1. [Fe(C2H2N3)(H2O)5]⁺ cation in water, octahedral, quintet, ligand bound by 1 ring N; ligand, in any protonation state: 1,2,4-triazole: ωB97M-V/SMD//B3LYP-D4 with no outer waters intrinsic atomic orbital charge on Fe 1.42 e, intrinsic atomic orbital charge on the 1,2,4-triazole ligand -0.76 e, mean intrinsic atomic orbital charge per water ligand 0.07 e, intrinsic atomic orbital charge on the most positive H 0.434 e, spin population on Fe 3.79
2. pristine α-Al2O3(0001), ordered monolayer of the amine C10H6F17N (R-NH2 → RNH2*, R = 1H,1H,2H,2H-perfluorodecyl), 2.56 molecules per nm², 1 per cell: rev-vdW-DF2 (remark: this kind of calculation missed its lab check) monolayer thickness (from the uncoated surface's top atom to the molecules', not counting H) 10.4 Å
3. clean NiAl(110), reaction [C6H6N]* + Hf(NMe2)4 → NMe2* + [C6H6N]Hf(NMe2)3 (Hf(NMe2)4 = tetrakis(dimethylamido)hafnium) at a full inhibitor layer of aniline (bound by aniline → C6H6N* + ½ H2; 4.3 per nm²), 0.92 nm² cell, gas at 10 Pa: transition-state theory on r²SCAN+rVV10 (remark: not checked against measurements; an inhibitor lifts off the surface, over an unknown barrier; from a constrained structure, not a true saddle; its electronic state is in doubt; the final products' energy is unknown; with estimated vibrations) log10 of the net rate per site in s⁻¹, ignoring competing reactions (150 °C) -53.1, log10 of the net rate per site in s⁻¹, ignoring competing reactions (250 °C) -44.2, log10 of the net rate per site in s⁻¹, ignoring competing reactions (350 °C) -38.2
4. the reaction Rh(acac)3(g) + 3/2 H2(g) → Rh(s) + 3 CH3CCH(g) + 3 CH2CO(g) + 3 H2O(g), acac: acetylacetonate: ωB97M(2) with measured sublimation enthalpies (remark: the same calculation in ωB97M-V missed its lab check) reaction enthalpy at 298 K 8.24 eV
5. pair of neutral N and Rb atoms in vacuum, lowest electronic state found, the interaction energy over the bare nuclei's repulsion: scalar-relativistic r²SCAN (remark: not checked against measurements) screening function (0.15 Å apart) 0.349, screening function (0.2 Å apart) 0.270, screening function (0.25 Å apart) 0.218, screening function (0.3 Å apart) 0.176, screening function (0.35 Å apart) 0.140, screening function (0.4 Å apart) 0.113
6. Ti-doped antipolar orthorhombic Pbca ZrO2 with 9.38% of the cation sites occupied by Ti, stress-free, one quasi-random Zr29Ti3O64 cell: r2SCAN (remark: not checked against measurements) shortest edge of the pseudocubic cell 5.013 Å, middle edge of the pseudocubic cell 5.074 Å, longest edge of the pseudocubic cell 5.242 Å
7. a-InGaZnO4 cooled at a rate of 3 × 10¹² K/s, In atom (bonded to 6 O at 2.06 to 2.45 Å), defect-free, quenched sample 2: r²SCAN with semicore states (remark: such values missed their lab check, which had only other elements; a learned potential made the glass) quadrupole coupling C_Q of ¹¹⁵In 243 MHz
8. native oxide of tungsten, modeled as amorphous WO3 with 4.1 OH per nm², reaction O-[C3H9Si]* + HfCl4 → O-HfCl3* + [C3H9Si]Cl at a full inhibitor layer of (dimethylamino)trimethylsilane (bound by SiMe3(NMe2) + H* → SiC3H9* + C2H7N; 2.7 per nm²), less one molecule per cell,, 1.46 nm² cell: r²SCAN+rVV10 (remark: one patch of a glass that a learned potential made) reacting Si-Cl distance at the transition state 2.76 Å, reacting Hf-O distance at the transition state 2.58 Å, reacting Si-O distance at the transition state 2.29 Å, reacting Hf-Cl distance at the transition state 2.41 Å